Calculations on BaTiO<sub>3</sub> (perovskite) ((001) film clamped to the lattice of LaNiO3, space group P4mm, pseudocubic axes a ≤ b, single domain at 0 K and fixed strain) with r2SCAN+rVV10 with PBEsol's Born charges and ε∞ (remark: this method missed its lab check; the cell is polar, so this may be a frozen ferroelectric's response) yield a mean static permittivity of 33.7, a static permittivity normal to the film of 16.1, a static permittivity along a of 42.5, a static permittivity along b of 42.5 and a static permittivity along c of 16.1.
Calculations on an O vacancy near the interface of amorphous Al2O3 on ZnO(11-20) (2.1 Å into the amorphous Al2O3 from interface 1, total charge +2, reaction: H in the O vacancy + H on a nearby anion → the vacancy + H2) with HSE06 (remark: one path at one site in one model; only one step of a longer route, starting from an intermediate; the reactants have a lower arrangement; not checked against measurements) yield a forward barrier of 0.17 eV and a reaction energy (final less initial state) of -0.23 eV.